DFT results

MnBaP$_{2}$Se$_{8}$ (space group P$\bar{3}$) by PBEsol+DMFT => long-time d-shell moment in the paramagnet (maximum over sites) 3.511 Bohr magnetons, largest instantaneous d-shell magnetic moment 3.710 Bohr magnetons
FeLiRb$_{2}$F$_{6}$ (space group Fm$\bar{3}$m), tin substituting for iron, sublattice concentration 1/4 by PBEsol+DMFT => long-time d-shell moment in the paramagnet (maximum over sites) 4.852 Bohr magnetons, largest instantaneous d-shell magnetic moment 4.866 Bohr magnetons
RuSrO$_{3}$ (space group Imma) by PBEsol+DMFT => long-time d-shell moment in the paramagnet (maximum over sites) 1.204 Bohr magnetons, largest instantaneous d-shell magnetic moment 1.851 Bohr magnetons, ratio of the quasiparticle effective mass to the band mass 2.526
Pd$_{2}$Co (space group Immm) by PBEsol+DMFT => long-time d-shell moment in the paramagnet (maximum over sites) 1.896 Bohr magnetons, largest instantaneous d-shell magnetic moment 2.001 Bohr magnetons
FeB (space group Cmcm) by PBEsol+DMFT => long-time d-shell moment in the paramagnet (maximum over sites) 0.984 Bohr magnetons, largest instantaneous d-shell magnetic moment 1.925 Bohr magnetons
high-pressure delta-V$_{2}$O$_{5}$ by PBEsol+DMFT => long-time d-shell moment in the paramagnet (maximum over sites) 0.000 Bohr magnetons, largest instantaneous d-shell magnetic moment 1.460 Bohr magnetons
Ni$_{2}$Pd$_{9}$Te (space group P4/mmm), neutral palladium on the nickel site, 24-atom host supercell by PBEsol+DMFT => long-time d-shell moment in the paramagnet (maximum over sites) 0.857 Bohr magnetons, largest instantaneous d-shell magnetic moment 1.052 Bohr magnetons
Ni$_{2}$FeMn (space group R3m) by PBEsol+DMFT => long-time d-shell moment in the paramagnet (maximum over sites) 0.648 Bohr magnetons, largest instantaneous d-shell magnetic moment 2.183 Bohr magnetons, ratio of the quasiparticle effective mass to the band mass 1.786
CuMn4GaSe8 (space group I-4m2) by PBEsol+DMFT => long-time d-shell moment in the paramagnet (maximum over sites) 3.692 Bohr magnetons, largest instantaneous d-shell magnetic moment 3.854 Bohr magnetons
FePtPdNi (space group I-4m2), (100) surface, 3.8 Å film by PBEsol+DMFT => long-time d-shell moment in the paramagnet (maximum over sites) 2.944 Bohr magnetons, largest instantaneous d-shell magnetic moment 3.058 Bohr magnetons
NbFeCo4 (space group F-43m) by PBEsol+DMFT => long-time d-shell moment in the paramagnet (maximum over sites) 2.483 Bohr magnetons, largest instantaneous d-shell magnetic moment 2.723 Bohr magnetons
φ-In$_{2}$Ag, ruthenium substituting for indium, sublattice concentration 1/16 by PBEsol+DMFT => long-time d-shell moment in the paramagnet (maximum over sites) 0.174 Bohr magnetons, largest instantaneous d-shell magnetic moment 1.469 Bohr magnetons